Calculated properties

| Crystal | Space group | Functional | Electronic density of states near the Fermi level (within about 0.2 eV) [states/eV per atom] | Average Fermi velocity [10⁵ m/s] |
|---|---|---|---|---|
| VWMoRu | F-43m, no. 216 | MS1 | 0.912 | 3.626 |